Calculated properties

Crystal & Space group & System & Functional & Remark & Result \\
\hline
C26H24N6O4 & P-1 & - & r2SCAN+rVV10 shifted to the HSE06 gap & - & Abbe number 9.4 \\
Mg4PtBi & C2/c, monoclinic & - & r2SCAN & - & principal EFG component Vzz at the Pt site -30.0 ×10²¹ V/m²; asymmetry parameter of the electric field gradient at Pt 0.25 \\
Ag2AuZn8 & C2/m, monoclinic & 197Au Mössbauer spectrum & r2SCAN & - & quadrupolar splitting for Au 2.84 mm/s; principal EFG component Vzz at the Au site 25.8 ×10²¹ V/m²; asymmetry parameter of the electric field gradient at Au 0.49 \\
PdPtCuIn & Pmmm, orthorhombic & - & r2SCAN & - & principal EFG component Vzz at the Pt site -15.2 ×10²¹ V/m²; asymmetry parameter of the electric field gradient at Pt 0.94 \\
TiCrCo & Imma, orthorhombic & - & r2SCAN + SOC & - & magnetocrystalline anisotropy energy per unit volume 0.069 MJ/m³; E_MAE 0.0084 meV per magnetic atom \\
Eu(CH3ON)2(HCO2)3 & C2, monoclinic & - & r2SCAN & - & √⟨u_a²⟩ of Eu at 298 K 0.086 angstrom; square root of the b-axis mean-square displacement of Eu at 298 K 0.106 angstrom; rms vibrational amplitude of europium in the c direction at 298 K 0.101 angstrom; √⟨u_a²⟩ of C at 298 K 0.160 angstrom; square root of the b-axis mean-square displacement of C at 298 K 0.159 angstrom; rms vibrational amplitude of carbon in the c direction at 298 K 0.146 angstrom \\
Y3ScSn2 & Ibam, orthorhombic & - & r2SCAN & - & Weiss temperature 12 K \\
Pd6PtIn & C2/m, monoclinic & - & r2SCAN & - & CIE 1976 a,b chroma 5 \\
Tb2Co(SO4)2(TeO3)2 & P-1, triclinic & for T = 300 K & r2SCAN+U & - & median mean free path Λ of thermal energy carriers 21 nm; median relaxation time τ of the heat carriers 8.6 ps \\
TaI2Cl3 & P-1, triclinic & Mo_Ta & HSE06 & - & charge-state transition level (+1/0) referenced to the VBM 0.26 eV \\
NaCaTlPb & F-43m, cubic & - & r2SCAN & - & total DOS at the Fermi energy calculated with SOC 0.07 per eV per atom \\
Ba2Rh3PtSn4 & P-4m2 & - & r2SCAN & - & principal EFG component Vzz at the Pt site 16.3 ×10²¹ V/m²; asymmetry parameter of the electric field gradient at Pt 0.00 \\
baddeleyite-type NbON & P21/c & Ti on Nb's site, in equilibrium with the phases into which the crystal would decompose & r2SCAN with HSE06 band edges & - & formation energy for EF in the middle of the band gap 2.02 eV \\
LaYZn2As2O2 & P4mm, tetragonal & N_O, at the chemical potential limit most favorable to the defect & r2SCAN with HSE06 band edges & - & formation energy for EF in the middle of the band gap 0.58 eV \\
Cs3Mo4O4(PO4)3 & P1 & - & r2SCAN+U & - & square root of the per-axis mean-square displacement (MSD) of Cs at 298 K 0.185 angstrom; square root of the per-axis mean-square displacement (MSD) of Mo at 298 K 0.079 angstrom; square root of the per-axis mean-square displacement (MSD) of P at 298 K 0.093 angstrom; square root of the per-axis mean-square displacement (MSD) of O at 298 K 0.107 angstrom \\
Mn3FeO8 & P63mc, hexagonal & - & r2SCAN & - & Weiss temperature -227 K \\
P-4m2 AlInAs2(001) [zincblende (100)] on I-42d MgSiAs2(001), fit 2 & - & - & r2SCAN+rVV10 & not checked against measurements & valence band offset of the film with respect to the substrate 0.14 eV; conduction band offset of the film with respect to the substrate -0.17 eV \\
CaYMo2O8 & I-4, tetragonal & for T = 300 K & r2SCAN+U & - & median phonon group velocity (heat-carrying modes) 3.0 km/s \\
Bi2Se3 & P21/m & - & r2SCAN + SOC & The undoped crystal's own electrons and holes change the coefficient by 10 μV/K or more up to 10¹⁹ per cm³ at 600 K and up to 10²⁰ at 900 K, and the second set's often at heavier doping and lower temperature too. Those values, of which some even have their sign reversed, hang on the gap, and on giving electrons and holes the same relaxation time. r2SCAN usually makes a gap too narrow. HSE06 gives these bands a gap of 0.62 eV & thermopower S at 900 K (undoped, direction of second-highest electrical conductivity) 14 uV/K \\
orthorhombic NiB(110)/tetragonal SrTiN2(001) interface & - & - & r2SCAN+rVV10 & this method failed a lab check: work of separation & work of separation per unit area 1.95 J/m^2 \\
Co5Ir2 & C2/m, monoclinic & - & r2SCAN & - & principal EFG component Vzz at the Ir site -4.02 ×10²¹ V/m²; asymmetry parameter of the electric field gradient at Ir 0.29; size of the Ir NMR quadrupolar coupling CQ 79.3 MHz; max. NQR freq. (Ir) 40.2 MHz \\
AuAsO4 & Cc, monoclinic & 197Au Mössbauer spectrum & r2SCAN+rVV10 & - & quadrupolar splitting for Au 1.61 mm/s; principal EFG component Vzz at the Au site 13.2 ×10²¹ V/m²; asymmetry parameter of the electric field gradient at Au 0.99 \\
LuAlO3 perovskite & - & electron carriers & HSE06 + SOC & - & peak relaxation-time-normalized power factor at 600 K with S at least 100 μV K⁻¹ in absolute value 8.1 ×10¹⁰ W/(m K² s) \\
amorphous germanium-tellurium-selenium (39 at.% Ge, 40 at.% Te and 21 at.% Se) & - & - & r2SCAN with HSE06's shift & a learned potential made the glass; this method failed a lab check: Tauc gap, between like materials & calculated optical band gap (Tauc) 0.614 eV \\